{"compound": "elementary step CH3CH(CH2)OH* + * → CH3C(CH2)OH* + H* on Ru(0001)", "method": "rev-vdW-DF2", "d_TS(C-H), breaking bond [Å]": 1.37, "TS imaginary mode frequency with a frozen slab (absolute value) [1/cm]": 387, "Bader charge on the adsorbate in the transition state (net) [e]": -0.24, "zero-point vibrational energy correction to the forward reaction barrier [eV]": -0.16}